Simulation summary

[HSE06] Ga4In2As3NSb2 (No. 1) (remark: doubtful: it includes the strain energy of another functional's geometry): E_form = -0.2 eV per atom
[r²SCAN] intermetallic TiTaCu2 (No. 10): E_form = 0.2 eV per atom
[r²SCAN+D3(BJ)] In2AlAs2Sb (I-4m2): E_form = -0.3 eV per atom
[HSE06] intermetallic CdCuAg4 (No. 12): E_form = 0.0 eV per atom
[r²SCAN] KCd2InTe4 (potassium cadmium indium telluride) (No. 121): E_form = -0.6 eV per atom
[rev-vdW-DF2] ZrNiSi (Imma): E_form = -0.7 eV per atom
[WC] Cs3Cl2Br (No. 164) (remark: doubtful: it includes the strain energy of another functional's geometry): E_form = -2.2 eV per atom
[r²SCAN] CaPb2MoO6 (calcium lead molybdenum oxide) (No. 12): E_form = -2.1 eV per atom
[r²SCAN+rVV10] Ag2MgSiS4 (No. 82): E_form = -0.8 eV per atom
[PBEsol] KZn2InSe4 (potassium zinc indium selenide) (No. 23): E_form = -0.6 eV per atom
[LDA+SOC] Na2MgSiS4 (I-42m): E_form = -1.2 eV per atom
[r²SCAN] Cs2HgGeSe4 (I-42m): E_form = -0.8 eV per atom
[PET-OMat-S (machine-learned potential)] SrMnCuP2 (strontium manganese copper phosphide) (No. 119) (remark: not the ground state): E_form = -0.7 eV per atom
[HSE06] TaNbMoP3 (Cm) (remark: doubtful: it includes the strain energy of another functional's geometry): E_form = -1.0 eV per atom
[PBEsol] intermetallic RuIr3 (No. 65): E_form = 0.0 eV per atom
[SCAN+rVV10] Mg2CaNSb (No. 123): E_form = -0.9 eV per atom